{"formula": "sapphire (aluminium oxide)", "case": "technetium-for-aluminum substitution (Tc_Al), charge +1, spin 3/2, about C3 symmetry, nucleus: Al with 6 O at 1.82 to 2.05 Å, 2.72 Å from the atom with the most spin", "xc": "PBEsol on HSE06 geometries", "remark": "the isotropic part lacks core polarization", "a_iso(²⁷Al) [MHz]": 1.74, "²⁷Al anisotropic hyperfine constant b (A∥ = a + 2b) [MHz]": 0.76}
{"formula": "aluminium nitride", "case": "defect pair of a carbon-for-nitrogen substitution and an oxygen-for-nitrogen substitution (C_N–O_N), charge -1, spin 1/2, about Cs symmetry, nucleus: Al with 3 N at 1.90 to 1.95 Å and 1 O at 2.02 Å, with the most spin, mean of 2 alike", "xc": "r2SCAN on HSE06 geometries", "remark": "this charge is never the stable one; the isotropic part lacks core polarization", "a_iso(²⁷Al) [MHz]": 206, "²⁷Al anisotropic hyperfine constant b (A∥ = a + 2b) [MHz]": 17.7}